First-principles data

With r²SCAN on HSE06 geometries, we obtain for a Mg-on-Al substitution next to a Zn-on-Al substitution in wurtzite AlN (#186) (charge +1, spin 3/2, about C1 symmetry, nucleus: Al with 4 N at 1.87 to 1.91 Å, 1.91 Å from the atom with the most spin) (remark: the ground state is unsure) a ²⁷Al C_Q of 4.70 MHz and a spin density integrated over the atom's Voronoi cell of -0.003 electrons.

With r²SCAN on HSE06 geometries, we obtain for a La-on-Al substitution next to an Y-on-Al substitution in alpha-Al₂O₃ (#167) (charge -1, spin 1/2, about C1 symmetry, nucleus: Al with 6 O at 1.78 to 2.06 Å, 4.89 Å from the atom with the most spin) a ²⁷Al C_Q of -13.2 MHz and a spin density integrated over the atom's Voronoi cell of 0.008 electrons.